[DFT-PBEsol] Na₂InScO₄ (sodium indium scandium oxide) (P-3m1, trigonal): density ρ = 3.821 g/cm3, mean nearest-neighbour distance = 2.123 Å, lattice parameter along the a axis = 3.258 Å, c lattice constant = 12.76 Å, average of the 2 shortest interatomic distances from the Na site = 2.108 Å
[DFT-PBEsol] hexagonal close-packed Zn: density ρ = 7.549 g/cm3, mean nearest-neighbour distance = 2.584 Å, lattice parameter along the a axis = 2.584 Å, c lattice constant = 4.972 Å, average of the 12 shortest interatomic distances from the Zn site = 2.742 Å [lab value: density = 7.1 g/cm³ (hexagonal), a = 2.665, c = 4.947 Å (293 K)]
[DFT-PBE] Li₂WO₄ (lithium tungsten oxide) (Fd-3m, cubic): density ρ = 5.581 g/cm3, mean nearest-neighbour distance = 1.902 Å, lattice parameter along the a axis = 8.540 Å, average of the 6 shortest interatomic distances from the Li site = 2.166 Å
[rVV10] AlB₂Sb₃ (P3m1, trigonal): density ρ = 5.522 g/cm3, mean nearest-neighbour distance = 2.422 Å, lattice parameter along the a axis = 3.739 Å, c lattice constant = 20.56 Å, average of the 3 shortest interatomic distances from the Sb site = 2.465 Å
[DFT-PBEsol] ZrGeSi₂O₈ (C2, monoclinic), ordering with C2 symmetry, 50% of pairs unlike: density ρ = 2.818 g/cm3, mean nearest-neighbour distance = 1.681 Å, lattice parameter along the a axis = 16.61 Å, b-axis lattice constant = 7.408 Å, c lattice constant = 7.433 Å, interaxial angle β in the conventional cell = 116.2 deg
[DFT-PBE] GeSiO₄ (P-42₁m, tetragonal): density ρ = 5.141 g/cm3, mean nearest-neighbour distance = 1.804 Å, lattice parameter along the a axis = 4.354 Å, c lattice constant = 5.611 Å, average of the 6 shortest interatomic distances from the Ge site = 1.900 Å
[DFT-PBE] CrH₂ (chromium hydride) (Fm-3m, cubic) (remark: not the ground state): density ρ = 5.176 g/cm3, mean nearest-neighbour distance = 1.779 Å, lattice parameter along the a axis = 4.108 Å, average of the 8 shortest interatomic distances from the Cr site = 1.779 Å
[DFT-PBE] NaLiBi₂O₆ (sodium lithium bismuth oxide) (Cmmm, orthorhombic): density ρ = 6.569 g/cm3, mean nearest-neighbour distance = 2.194 Å, lattice parameter along the a axis = 8.061 Å, b-axis lattice constant = 8.109 Å, c lattice constant = 4.206 Å, average of the 6 shortest interatomic distances from the Bi site = 2.126 Å
[DFT-PBE] HfNbO₄ (hafnium niobium oxide) (P-4m2, tetragonal): density ρ = 8.451 g/cm3, mean nearest-neighbour distance = 2.051 Å, lattice parameter along the a axis = 3.578 Å, c lattice constant = 5.147 Å, average of the 4 shortest interatomic distances from the Nb site = 2.042 Å
[DFT-PBEsol] NbSi₄C₅ (P3m1, trigonal): density ρ = 3.979 g/cm3, mean nearest-neighbour distance = 1.911 Å, lattice parameter along the a axis = 3.121 Å, c lattice constant = 13.12 Å, average of the 4 shortest interatomic distances from the Nb site = 2.064 Å
[DFT-PBE] TiSiTaC₃ (C222₁, orthorhombic): density ρ = 6.411 g/cm3, mean nearest-neighbour distance = 1.967 Å, lattice parameter along the a axis = 4.754 Å, b-axis lattice constant = 13.50 Å, c lattice constant = 4.729 Å
[DFT-PBEsol] NbVC₂ (niobium vanadium carbide) (R-3m, rhombohedral): density ρ = 7.021 g/cm3, mean nearest-neighbour distance = 2.129 Å, lattice parameter along the a axis = 3.051 Å, c lattice constant = 14.77 Å, average of the 6 shortest interatomic distances from the Nb site = 2.191 Å